DFT results

| Compound | Symmetry | System | Theory | Remark | Formation energy [eV] |
|---|---|---|---|---|---|
| Ge3C2 | Imm2 | neutral vacant carbon site (Vac_C) (site 2 of 2), 30-atom simulation cell, Ge-rich chemical potentials | PBEsol | doubtful: it relaxed to a cell whose proportions differ from the given one's by over 8% | 2.47 |